DFT results

| Formula | Space group | Method | Calculated E_g (G0W0, no excitonic correction) [eV] |
|---|---|---|---|
| YBO3 | Pnma | G0W0 from r2SCAN, before the exciton | 7.68 |